compound & symmetry & case & functional & result & experiment \\
\hline
ScTaP & P4/nmm & - & DFT (PBEsol) & softest optical mode frequency at q = 0 (negative if unstable) 141.1 cm^-1 & - \\
baddeleyite (zirconium oxide) & - & -2.4% [010] uniaxial strain & PET-OMat-S (machine-learned potential) & Tr(κL)/3 at room temperature 8.841 W/(m·K); orientation-averaged phonon thermal conductivity at room temperature for isotopically pure material 8.919 W/(m·K) & unstrained ZrO2 (monoclinic, P21/c): thermal conductivity 7.1 W/(m K) (ceramic, 298 K) \\